| compound | space group | functional | result |
|---|---|---|---|
| Rh6IrAl | P4/mmm, No. 123 | r2SCAN | (ρλ)_max (worst transport axis) 14.3 ×10⁻¹⁶ Ω m² |
| VOF2 (vanadium oxydifluoride) | P1, No. 1 | r²SCAN+U | volume 12 Å³/atom |
| W3Te4 | R-3, No. 148 | r²SCAN+rVV10 | real part of the relative permittivity at 633 nm 13; imaginary part of the dielectric function at 633 nm 10 |
| ZnGe14Si17 | Pm | r2SCAN | NN Si–Si separation 2.35 Å; Zn–Si nearest-neighbor distance 2.38 Å; Ge–Si nearest-neighbor distance 2.39 Å |
| CaYZn4 | Immm, No. 71 | r2SCAN | partial DOS of Ca 3d states at EF per eV and Ca atom 0.51; partial DOS of Y 4d states at EF per eV and Y atom 1.02; partial DOS of Zn 3d states at EF per eV and Zn atom 0.007 |
| Ba2Pd2Bi3 | Cmcm, No. 63 | r²SCAN+rVV10 | optical reflectivity R at 450 nm 40 %; optical reflectivity R at 550 nm 46 %; optical reflectivity R at 633 nm 47 %; optical reflectivity R at 650 nm 48 % |
| Ir4CuAl5 | P4/mmm | r2SCAN | volume-normalised absorption cross-section of a small spherical particle in water over 400–700 nm 18 μm²/μm³; volume-normalised absorption cross-section of a small spherical particle in water over 700–1350 nm 4.6 μm²/μm³ |
| Cu2NiO2 | C2/c | r2SCAN | electric field gradient Vzz at Ni -9.44 ×10²¹ V/m²; nickel electric field gradient (EFG) asymmetry parameter 0.02; absolute value of eQV_zz/h at the nickel nucleus 37.0 MHz; frequency of the uppermost Ni NQR line 18.5 MHz; electric field gradient Vzz at O 1.75 ×10²¹ V/m²; oxygen electric field gradient (EFG) asymmetry parameter 0.48 |
| Co2ZnIn | Pmmm, No. 47 | r2SCAN | number of electrons in occupied 5p states per In atom 2.7; centre of gravity of the occupied In 5p states with respect to the Fermi energy -4.22 eV |
| PrOs4B4 | P42/n, No. 86 | r2SCAN | Fermi-level density of states 0.70 per eV per atom |
| CsI2 | I4/mmm | r²SCAN+rVV10 shifted to the HSE06 gap | direct-transition absorption onset at α = 10 × 10⁴ cm⁻¹ 2.14 eV; direct contribution to the absorption coefficient at 589 nm 0.00 per μm; ideal solar cell efficiency for a 0.5 μm thick absorber with direct absorption only 19.4 % |
| Mg3Au2 | P-3m1, No. 164 | r2SCAN | number of electrons in occupied 5d states per Au atom 9.8; centre of gravity of the occupied Au 5d states with respect to the Fermi energy -5.04 eV |
| Hf9InAl2 | P4/mmm, No. 123 | r2SCAN | optical reflectivity R at 450 nm 55 %; optical reflectivity R at 550 nm 60 %; optical reflectivity R at 633 nm 60 %; optical reflectivity R at 650 nm 59 % |
| La4FeBi2 | I4/mmm, No. 139 | r²SCAN+rVV10 | Drude plasma frequency 2.89 eV; vF,rms 3.81 ×10⁵ m/s; ρ0λ product 24.8 ×10⁻¹⁶ Ω m²; smallest intraband plasma frequency 2.53 eV; maximum Drude plasma frequency 3.05 eV; ρ × λ (best axis) 23.5 ×10⁻¹⁶ Ω m² |
| CoPt | P4/nmm, No. 129 | r2SCAN | hyperbolic spectral bandwidth Δ(ħω) 0.00 eV; mean imaginary part of the interband dielectric function from 800 to 2500 nm 50 |
| NbV5Rh2 | P-4m2 | r2SCAN | Drude plasma frequency 3.68 eV; vF,rms 3.74 ×10⁵ m/s; ρ0λ product 14.1 ×10⁻¹⁶ Ω m²; smallest intraband plasma frequency 3.66 eV; maximum Drude plasma frequency 3.74 eV; ρ × λ (best axis) 13.9 ×10⁻¹⁶ Ω m² |
| NdSb5O12 | R-3m | r2SCAN | energy separation between the two highest valence bands 0.06 eV |
| CePr3Pm2N6 | C2/m, No. 12 | r2SCAN | optical reflectivity R at 450 nm 28 %; optical reflectivity R at 550 nm 27 %; optical reflectivity R at 633 nm 25 %; optical reflectivity R at 650 nm 25 % |
| Ta2Cr3Al | R-3m, No. 166 | r2SCAN | imaginary part of the dielectric constant due to interband transitions at 3 eV 20; imaginary part of the dielectric constant due to interband transitions at 5 eV 10 |
| VGaAl2 | I-4m2, No. 119 | r2SCAN | Fermi-level density of states 0.17 per eV per atom |
| cubic Ba2BiSbO6 | - | r2SCAN | density of states effective mass for electrons 0.85 mₑ; Nc at room temperature 2e+19 cm^-3; gap to the next-higher conduction band 2.47 eV; valence-band hole effective mass 0.68 mₑ; m*_DOS,h 2.6 mₑ; effective density of states at the valence band edge at room temperature 1.1e+20 cm^-3 |
| La5Y2In | Fmm2, No. 42 | r2SCAN | number of electrons in occupied 5s states per In atom 1.2; centre of gravity of the occupied In 5s states with respect to the Fermi energy -5.33 eV; number of electrons in occupied 5p states per In atom 2.2; centre of gravity of the occupied In 5p states with respect to the Fermi energy -1.34 eV |
| Sr2AuAl7 | P4mm | r2SCAN | real part of the relative permittivity at 633 nm -1.0; imaginary part of the dielectric function at 633 nm 29 |
| VMo2Ge | P42/mmc | r2SCAN | number of electrons in occupied 4p states per Ge atom 3.0; centre of gravity of the occupied Ge 4p states with respect to the Fermi energy -4.21 eV |
| CsK2Mn3(P2O7)2Cl | P2/c, No. 13 | HSE06 | size of the largest magnetic moment inside any manganese atomic sphere 4.27 μ_B |
| Pb3(B3O7)(NO3) | Pnma | r2SCAN | mean Bader effective charge QB of Pb 1.44 e; mean Bader effective charge QB of B 2.43 e; mean Bader effective charge QB of N 0.86 e; mean Bader effective charge QB of O -1.25 e |
| Sr2HfRuO6 | Fm-3m, No. 225 | r2SCAN | number of electrons in occupied 5d states per Hf atom 1.9; centre of gravity of the occupied Hf 5d states with respect to the Fermi energy -5.27 eV; number of electrons in occupied 4d states per Ru atom 5.9; centre of gravity of the occupied Ru 4d states with respect to the Fermi energy -4.29 eV; number of electrons in occupied 2p states per O atom 5.1; centre of gravity of the occupied O 2p states with respect to the Fermi energy -4.45 eV |
| FrFeTe2 | Immm, No. 71 | r²SCAN+rVV10 | electric field gradient Vzz at Fr 13.9 ×10²¹ V/m²; francium electric field gradient (EFG) asymmetry parameter 0.16; electric field gradient Vzz at Fe -0.88 ×10²¹ V/m²; iron electric field gradient (EFG) asymmetry parameter 0.10 |
| BaAu2ZnAl | I-4m2, No. 119 | r2SCAN | volume-normalised absorption cross-section of a small spherical particle in water over 400–700 nm 20 μm²/μm³; volume-normalised absorption cross-section of a small spherical particle in water over 700–1350 nm 5.1 μm²/μm³ |
| Rb3CdFe2F9 | C2 | HSE06 | calculated smallest direct gap 3.10 eV |
| ordered Mg0.5Cd0.5Te | Amm2, No. 38 | r²SCAN+rVV10 | hydrostatic pressure coefficient of the energy gap 54.6 meV/GPa; calculated hydrostatic deformation potential of the gap (dE_g/dlnV) -1.24 eV; calculated derivative of the smallest direct gap with respect to ln V -1.24 eV; bulk modulus of elasticity 22.6 GPa |
| V2Pd8Cu | Immm | r2SCAN | mean Bader effective charge QB of V 1.30 e; mean Bader effective charge QB of Pd -0.35 e; mean Bader effective charge QB of Cu 0.23 e |